formula; space group; functional; result
CdAl2GeO6; C2/c; r2SCAN shifted to the HSE06 gap; "optical absorption edge at 1 μm⁻¹ (direct transitions only) 4.12 eV; theoretical absorption onset relative to the band gap 0.07 eV; optical absorption edge at 10 μm⁻¹ (direct transitions only) 5.79 eV; direct absorption coefficient at 589 nm 0.00 per μm; ideal solar cell efficiency for a 0.5 μm thick absorber with direct absorption only 0.0 %"
lithium radium iron fluoride (LiRaFeF6); P312; r2SCAN+U; "principal EFG component Vzz at the Li site -0.028 ×10²¹ V/m²; ηQ(Li) 0.00; magnitude of the Li quadrupole coupling constant 0.027 MHz; highest nuclear quadrupole resonance frequency of lithium 0.013 MHz; principal EFG component Vzz at the Ra site -17.5 ×10²¹ V/m²; ηQ(Ra) 0.00"